First-principles data

r2SCAN+rVV10 with HSE06 band edges predicts that HoAuSn(110) (F-43m) on a BP(110) (F-43m) substrate (remark: 4f levels left out) has a VBO (HoAuSn relative to BP) of 0.937 eV and a CBO (HoAuSn relative to BP) of -0.973 eV.

r2SCAN+rVV10 gives P42/nmc HfO2(001) on R-3c IrF3(10-14) a work of separation W_sep of 2.50 J/m^2, a d_min (film–substrate) of 2.00 angstrom and an interface dipole (ID) of -0.838 eV.

r2SCAN with HSE06 band edges gives the PtSi/Si(001) metal-semiconductor junction, with segregated Li (remark: this method failed a lab check: a barrier's change on adding atoms) an Ec − EF at the interface of 0.749 eV and an EF − Ev at the interface of 0.370 eV.

r2SCAN+rVV10 predicts that InGaP2(100) (P-4m2) [zincblende (110)]/BaSnO3(110) (Pm-3m) has a work of separation W_sep of 1.44 J/m^2, a d_min (film–substrate) of 1.94 angstrom and an interface dipole (ID) of 1.16 eV.

HSE06 with spin–orbit coupling gives the Si0.6875Ge0.25Sn0.0625/Sn0.125Si0.875 heterojunction grown on Ge(001) a CBO (Sn0.125Si0.875 relative to Si0.6875Ge0.25Sn0.0625) of -0.0657 eV, a VBO (Si0.6875Ge0.25Sn0.0625 relative to Sn0.125Si0.875) of 0.0327 eV and a calculated band gap Eg of Si0.6875Ge0.25Sn0.0625 of 0.667 eV.

r2SCAN+rVV10 predicts that SnSe(100) (Pnma)/RbLuS2(10-14) (R-3m) has a work of separation W_sep of 0.558 J/m^2, a d_min (film–substrate) of 2.81 angstrom and an interface dipole (ID) of 0.483 eV.

r2SCAN+rVV10 predicts that TeO2(100) (P4_12_12)/RuAl2(001) (Fddd) has a work of separation W_sep of 1.11 J/m^2, a d_min (film–substrate) of 1.92 angstrom and an interface dipole (ID) of -1.07 eV.

r2SCAN+rVV10 predicts that Ni(111) on LaOBr(001) (matlockite structure) (remark: this method failed a lab check: a work of adhesion's change between two substrates) has a work of separation W_sep of 0.540 J/m^2, a Wad (capped at 2γ_metal) of 0.540 J/m^2 and a contact angle (CA) of 141 deg.

r2SCAN+rVV10 gives Co2FeSi(110) (Fm-3m)/Ca(110) (Fm-3m) a work of separation W_sep of 2.05 J/m^2, a d_min (film–substrate) of 2.75 angstrom and a work function of Co2FeSi minus that of Ca of 2.05 eV.

a dielectric-dependent hybrid with spin–orbit coupling gives the β-In0.25Al0.75GaO3/β-AlGa0.5In0.5O3 heterojunction grown on β-Ga2O3(010) (remark: this method failed a lab check: barrier for holes) a VBO (β-In0.25Al0.75GaO3 relative to β-AlGa0.5In0.5O3) of 0.0659 eV.

r2SCAN+rVV10 with HSE06 band edges predicts that MgSiAs2(110) (I-42d) on a MgMoO4(110) (C2/m) substrate has a VBO (MgSiAs2 relative to MgMoO4) of 3.86 eV and a CBO (MgSiAs2 relative to MgMoO4) of 0.501 eV.

r2SCAN+rVV10 predicts that W2C(101) (Pbcn)/InSe(0001) (P6_3/mmc) has a d_min (film–substrate) of 2.56 angstrom and an interface dipole (ID) of -0.648 eV.